DFT results

Crystal & Space group & System & Functional & Remark & Result & measured \\
\hline
Mg7In5 & C2/m, monoclinic & - & r²SCAN & - & heat of formation -0.09 eV atom⁻¹ & - \\
LiCu2P2 (102) & I4/mmm, tetragonal & - & r²SCAN & - & surface energy 0.77 J/m^2 & - \\
Ba2HfO4 & I4/mmm, tetragonal & - & QSGW with the vertex & - & bandgap Eg (QSGW + vertex) 6.32 eV; vertex-corrected QSGW direct band gap 6.55 eV & - \\
Mg2Ni7 & C2/m & (40-1) surface & GGA-PBEsol & - & surface energy 2.09 J/m^2 & - \\
BaGdCuO2(BO3) & P4bm, tetragonal & (100) slab & r²SCAN & may be polar & surface energy 1.72 J/m^2 & - \\
Mn3Al5 & P4/mmm, tetragonal & - & r²SCAN & - & B0 110 GPa & - \\
NaVO2 & R-3m, rhombohedral & - & r²SCAN & - & mean atomic volume 10.3 Å³/atom & - \\
A15 V3As & - & - & r²SCAN & - & density 7.26 g/cc; energy relative to the most stable decomposition products -96 meV atom⁻¹; cohesive energy 4.75 eV atom⁻¹; D(EF) 0.40 per eV per atom & - \\
TcIr & P-6m2, hexagonal & - & r²SCAN & - & density 17.09 g/cc; cohesive energy 6.92 eV atom⁻¹; D(EF) 0.707 per eV per atom & - \\
MgZnO2 & P3m1, trigonal & - & r²SCAN & - & density 4.28 g/cc; energy relative to the most stable decomposition products 53 meV atom⁻¹; cohesive energy 4.47 eV atom⁻¹ & - \\
Ni5Si2 & Cccm & - & r²SCAN & - & heat of formation -0.43 eV atom⁻¹ & Ni5Si2 (P321): formation enthalpy -0.447 eV/atom (298 K) \\
In8As7P & F-43m, cubic & - & r2SCAN+rVV10 & - & B0 61 GPa & - \\
Ca6NbO8 & Fm-3m, cubic & - & PBEsol+DMFT at 600 K, paramagnetic & - & instantaneous local moment from dynamical mean-field theory 1.476 μ_B; long-time μ_loc (DMFT) 0.87 μ_B; band gap of the paramagnetic state from DMFT 0.5 eV & - \\
NaInSe2 & R-3m, rhombohedral & - & r²SCAN & - & B0 44 GPa & - \\
CsCrN2 & Fd-3m & - & r²SCAN & - & G 52 GPa; E-modulus 135 GPa & - \\
Sc4Ru7Ge6 (110) & Im-3m, cubic & - & LDA & - & surface energy 1.99 J/m^2 & - \\